Computed values

compound & system & theory & remark & bond dissociation energy D_0 [eV] \\
\hline
gas-phase dissociation SiCpMe3 → SiCpMe2 + CH3 & - & B2GP-PLYP-D3(BJ)//ωB97X-D3(BJ) & not checked against measurements & 3.84 \\
gas-phase dissociation n-C3F7OCF=CF2 → CF3CFCF2OCFCF2 + F & parent molecule: perfluoro(propyl vinyl ether) & B2GP-PLYP-D3(BJ)//ωB97X-D3(BJ) & not checked against measurements & 4.88 \\
gas-phase dissociation SbH2(vinyl) → SbH(vinyl) + H & - & PBE0-D3(BJ)//ωB97X-D3(BJ) & not checked against measurements & 2.62 \\
IrHF$_{3}$ → IrHF$_{2}$ + F (gas phase) & - & B2GP-PLYP-D3(BJ)//ωB97X-D3(BJ) & not checked against measurements & 2.77 \\
SnO(OH)$_{2}$ → Sn(OH)$_{2}$ + O (gas phase) & - & ωB97M-V//ωB97X-D3(BJ) & not checked against measurements & 2.30 \\
dissociation of gaseous Bi(SH) into Bi and SH & - & ωB97M-V//ωB97X-D3(BJ) & not checked against measurements & 2.30 \\
the gas-phase dissociation TeMe(SiH3) → Te(SiH3) + CH3 & - & CCSD(T)//ωB97X-D3(BJ) & not checked against measurements & 2.18 \\
WOS$_{2}$ → WOS + S (gas phase) & - & ωB97M-V//ωB97X-D3(BJ) & not checked against measurements; a ground state's spin is unsure; spin-contaminated & 4.52 \\
B$_{2}$Cl$_{4}$ → BCl$_{2}$BCl + Cl (gas phase) & parent molecule: diboron tetrachloride & ωB97M-V//ωB97X-D3(BJ) & not checked against measurements & 4.74 \\
gas-phase dissociation As(vinyl)3 → As(vinyl)2 + C2H3 & - & ωB97M-V//ωB97X-D3(BJ) & not checked against measurements & 2.85 \\
gas-phase dissociation SiCl3(OPh) → SiCl3 + OPh & - & B2GP-PLYP-D3(BJ)//ωB97X-D3(BJ) & not checked against measurements; spin-contaminated & 4.38 \\
gas-phase dissociation TaCl3(NMe2) → TaCl3 + NMe2 & - & r²SCAN-D4//ωB97X-D3(BJ) & not checked against measurements; a ground state's spin is unsure & 3.68 \\
gas-phase dissociation GaMe(OtBu) → Ga(OtBu) + CH3 & - & ωB97M-V//ωB97X-D3(BJ) & not checked against measurements & 0.86 \\
gas-phase dissociation SnCl2(py) → SnCl(py) + Cl & py: pyridine & r²SCAN-D4//ωB97X-D3(BJ) & not checked against measurements & 4.03 \\
gas-phase dissociation Rh(CO)(CNMe) → Rh(CO) + CNMe & CNMe: methyl isocyanide & r²SCAN-D4//ωB97X-D3(BJ) & not checked against measurements & 1.98 \\
dissociation of gaseous FeF$_{2}$(CO)$_{3}$ into FeF$_{2}$(CO)$_{2}$ and CO & - & ωB97M-V//ωB97X-D3(BJ) & not checked against measurements & 0.23 \\
the gas-phase dissociation CF3OCH3 → CF3 + OCH3 & parent molecule: methyl trifluoromethyl ether & CCSD(T)//ωB97X-D3(BJ) & not checked against measurements & 4.51 \\
GeOI$_{2}$ → GeI$_{2}$ + O (gas phase) & - & B2GP-PLYP-D3(BJ)//ωB97X-D3(BJ) & not checked against measurements & 3.60 \\
the gas-phase dissociation V(vinyl)Cl3 → VCl3 + C2H3 & - & r²SCAN-D4//ωB97X-D3(BJ) & not checked against measurements & 2.28 \\
CF$_{2}$ClCF$_{2}$Cl → CF$_{2}$ClCFCl + F (gas phase) & parent molecule: 1,2-dichlorotetrafluoroethane & PBE0-D3(BJ)//ωB97X-D3(BJ) & not checked against measurements & 4.74 \\
gas-phase dissociation Ir(OMe)3 → Ir(OMe)2 + OCH3 & - & B2GP-PLYP-D3(BJ)//ωB97X-D3(BJ) & not checked against measurements; a ground state's spin is unsure & 2.83 \\
dissociation of W(O)H2 into WH2 and O in the gas phase & - & PBE0-D3(BJ)//ωB97X-D3(BJ) & not checked against measurements & 7.37 \\
gas-phase dissociation CaMe → Ca + CH3 & - & ωB97M-V//ωB97X-D3(BJ) & not checked against measurements & 1.40 \\
MgClBr → MgCl + Br (gas phase) & - & B2GP-PLYP-D3(BJ)//ωB97X-D3(BJ) & not checked against measurements & 4.05 \\
gas-phase dissociation SnMe3(NHtBu) → SnMe2(NHtBu) + CH3 & - & r²SCAN-D4//ωB97X-D3(BJ) & not checked against measurements & 2.51 \\
the gas-phase dissociation Ga(OH)3 → Ga(OH)2 + OH & - & B2GP-PLYP-D3(BJ)//ωB97X-D3(BJ) & not checked against measurements & 4.35 \\
gas-phase WBr homolysis to W and Br & - & ωB97M-V//ωB97X-D3(BJ) & not checked against measurements; a ground state's spin is unsure & 3.59 \\
Al(GeH$_{3}$)Cl$_{2}$ → Al(GeH$_{3}$)Cl + Cl (gas phase) & - & PBE0-D3(BJ)//ωB97X-D3(BJ) & not checked against measurements & 4.85 \\
gas-phase dissociation ZrMeF3 → ZrF3 + CH3 & - & CCSD(T)//ωB97X-D3(BJ) & not checked against measurements & 3.15 \\
the gas-phase dissociation InHF2 → InHF + F & - & B2GP-PLYP-D3(BJ)//ωB97X-D3(BJ) & not checked against measurements & 4.72 \\
the gas-phase dissociation ZrOBr → ZrO + Br & - & PBE0-D3(BJ)//ωB97X-D3(BJ) & not checked against measurements; a ground state's spin is unsure & 4.26 \\
the gas-phase dissociation CF3CF=CHF → CF3CFCH + F & parent molecule: (Z)-1,2,3,3,3-pentafluoropropene & PBE0-D3(BJ)//ωB97X-D3(BJ) & not checked against measurements & 5.16 \\